First-principles data

| crystal | symmetry | system | functional | remark | result |
|---|---|---|---|---|---|
| TiPdNiAu | I-4m2 | (100) surface, 7.7 Å film | GGA-PBEsol | - | DOS within ~0.2 eV of EF 0.933 states/eV per atom |
| Au2SnSb | R3m | (11-20) surface, 10.3 Å film | MS-B86bl | doubtful | DOS within ~0.2 eV of EF 0.380 states/eV per atom |
| GdPtSi | - | (110) slab, t ≈ 7 Å, outermost Pt atoms replaced with Ni | HSE | - | DOS within ~0.2 eV of EF 0.396 states/eV per atom; spin polarization near the Fermi level 16.28 %; maximum site-projected spin moment 7.161 Bohr magnetons |
| tetragonal LaMg2Zn4 | I4/mmm | (100) facet, 10.4 Å slab | optB88-vdW | doubtful | DOS within ~0.2 eV of EF 0.518 states/eV per atom |
| tetragonal Ga2IrRuSr | I-4m2 | - | HSE | - | DOS within ~0.2 eV of EF 0.496 states/eV per atom |
| orthorhombic CGeSiSn | Pmm2 | (010) facet, 16.9 Å slab | GGA-PBEsol | doubtful | DOS within ~0.2 eV of EF 0.245 states/eV per atom |
| tetragonal niobium tetrafluoride | I4/mmm | - | r2SCAN+rVV10 | doubtful: the average over energy may be far from the value at the Fermi level itself, and can even change the other way | DOS within ~0.2 eV of EF 0.458 states/eV per atom |
| tetragonal BiGaGe2 | I-42d | (110) facet, 10.6 Å slab | TM | - | DOS within ~0.2 eV of EF 0.202 states/eV per atom |